Computed values

Within PBEsol on r²SCAN+rVV10 geometries, a free-standing (001) film of 6 cation layers cut from antipolar orthorhombic (Pbca) ZrO2 (indexed on a 10.1 × 5.3 × 5.1 Å cell, bare, doped with 2 Al for Zr and 1 O vacancy per 53 Å² cell, dopants in the outermost cation layer) (remark: the same calculation in r2SCAN+rVV10 missed its lab check; the doped film is only metastable with the dopants in the middle; includes a rearrangement of a face with the dopants in the middle) is found to have a solute segregation energy E_segr from the film's mid-thickness (negative for favourable segregation) of -1.023 eV per Al.